Computed values

- IrS4 (space group P21/m): r²SCAN+rVV10 net magnetization 0.00 μ_B/atom
- Bi<sub>17</sub>O<sub>36</sub>VY<sub>6</sub> (space group P1, triclinic), spin-restricted: r2SCAN ΔE<sub>f</sub> -1.91 eV atom⁻¹
- D019 Ni<sub>3</sub>Sn (11-20) surface, spin-restricted: r2SCAN surface energy σ 1.74 J/m2
- Co<sub>2</sub>InY<sub>6</sub> (110) surface (space group Immm, orthorhombic): r2SCAN surface energy σ 1.09 J/m2